First-principles data

Calculations on an Al_Ge-Si_Ge pair in α-quartz GeO2 (charge 0, spin 1/2, about C1 symmetry, nucleus: Ge with 4 O at 1.73 to 1.75 Å, 3.72 Å from the atom with the most spin) with PBEsol on HSE06 geometries (remark: HSE06, which gave the structure, may spread the hole too far) yield a nuclear quadrupole coupling constant CQ of ⁷³Ge of -11.7 MHz and a net unpaired spin inside the atomic Voronoi polyhedron of 0.000 electrons.